Simulation summary

| Formula | System | Functional | Remark | Result |
|---|---|---|---|---|
| vertically stacked bilayer of ZrSSe over PtSe₂ (ZrSSe ordered S-Zr-Se from below) in AbC AbC stacking | sites labeled bottom to top, uppercase for anions and lowercase for cations, strained to the same lattice parameter | rev-vdW-DF2 | not checked against measurements | calculated energy gap 0.42 eV |
| magnesium and zirconium co-doped AlN, hexagonal BN-like polymorph with planarity enforced, 16.7% and 16.7% of cation sites respectively | wz (0001) in-plane lattice, ε_∥ = +1%, 1 SQS, Al₃₂Mg₈Zr₈N₄₈ | PBEsol | the same calculation in HSE06 missed its lab check | calculated energy gap (counting any defect levels) 0.65 eV |
| Al- and Ta-codoped o-HfO₂ (Pca2₁), Al at 6.25% and Ta at 6.25% of the cation sublattice | (001)-oriented film at 0% epitaxial strain, biaxial, one Hf₂₈Al₂Ta₂O₆₄ special quasirandom structure, uniform switching in which polar layers become spacers and vice versa | HSE06 on r2SCAN+rVV10 geometries | - | calculated energy gap (at the transition state) 5.46 eV |
| Ba- and Nb-codoped o-HfO₂ (Pca2₁), Ba at 6.25% and Nb at 12.5% of the cation sublattice | zero stress, single Hf₂₆Nb₄Ba₂O₆₄ SQS cell, homogeneous polarization switching with polar and spacer layers interchanged | HSE06 on r2SCAN+rVV10 geometries | - | calculated energy gap (at the transition state) 4.19 eV |
| antipolar orthorhombic (Pbca) HfO₂ co-doped with 3.12 cat.% La and 3.12 cat.% P | no applied stress, one SQS realization with cell contents Hf₃₀LaPO₆₄ | PBEsol | not checked against measurements | calculated energy gap (counting any defect levels) 3.89 eV |
| zinc blende Al₀.₇₅Sc₀.₂₅N with As on 2.08% of the anion sites | no applied stress, one SQS realization with cell contents Al₃₆Sc₁₂N₄₇As | HSE06 on r2SCAN+rVV10 geometries | this method missed its lab check | calculated energy gap (counting any defect levels) 3.15 eV |
| cerium-doped ZrO₂, antipolar orthorhombic phase (Pbca), dopant concentration 6.25% of cation sites | epitaxially strained to the (111) plane of the polar phase at +1% biaxial strain, in its own lowest-energy orientation, single Zr₃₀Ce₂O₆₄ SQS | r2SCAN | not checked against measurements | calculated energy gap (counting any defect levels) 2.37 eV |
| polar Pca2₁ phase of Hf₀.₇₅Zr₀.₂₅O₂ with 6.25 cat.% Si | no applied stress, one SQS realization with cell contents Hf₂₃Zr₇Si₂O₆₄ | HSE06 on r2SCAN+rVV10 geometries | not checked against measurements | calculated energy gap (counting any defect levels) 5.87 eV |